Calculated properties

zinc-blende GeSi, point defect Co_Ge, ordered structure, neutral charge state with 1 unpaired electron by r²SCAN (remark: rough, as its electronic state depends on the k-points) → on-site force constant of Co (softest direction) 12.6 eV/Å², on-site force constant of Co (intermediate direction) 12.6 eV/Å², on-site force constant of Co (stiffest direction) 15.2 eV/Å²